## Ti2N2O (space group No. 36)
GGA-PBE results
incompressibility: 102 GPa

## (100)-oriented Al2BP3 surface (space group No. 119), 7.2 Å film
PBE+D3 results
remark: doubtful: it includes the strain energy of another functional's geometry
γ_surf: 1.09 J m-2

## Ni4GeSi (space group Pmn21), (100) surface, 7.5 Å film
GGA-PBEsol results
average nearest-neighbour interatomic distance: 2.337 angstrom
film thickness (nucleus to nucleus): 6.178 angstrom
shortest interatomic distance: 2.273 angstrom

## (11-20)-oriented ordered AlAs0.5Sb0.5 surface (space group No. 160), 10.4 Å film
DFT-LDA results
CBM depth below vacuum: 4.71 eV

## InGa2As2Sb (space group No. 156), Te dopant on an As site (next to 1 Ga and 3 In), 12.5% Te
DFT-LDA results
lattice constant a: 4.222 angstrom
unit cell dimension c: 10.34 angstrom
mean dopant-site bond length (CN = 4): 2.787 angstrom
relative change in volume per atom: 2.974 %

## (010)-oriented HgP4 surface (space group No. 14), 15.6 Å film
r2SCAN meta-GGA results
E_vac − E_VBM: 5.12 eV

## (001)-oriented scheelite-type AgReO4 surface, 8.5 Å film
r2SCAN meta-GGA results
calculated band gap Eg: 2.19 eV

## (100)-oriented AgCuIn4 surface (space group No. 97), 13.5 Å film
GGA-PBE results
WF: 3.77 eV